Calculated properties

formula  space group  system  functional  outward displacement from the bulk site (normal to the vicinal surface) [Å]  mean change in its bond lengths from the bulk [%]  centre of its occupied d states (relative to the Fermi level) [eV]
Ru  P63/mmc  step along [-12-10] on the (10-10) surface, unreconstructed, terrace ending in a close pair of planes, one layer high, from the vicinal (30-31) surface with terraces 12.7 Å wide, second lowest-energy edge termination in PBEsol, whose least coordinated atom is Ru with 6 neighbours, mean over the Ru atoms with 10 neighbours within 3.15 Å  DFT-PBEsol  -0.01  -0.8  -3.06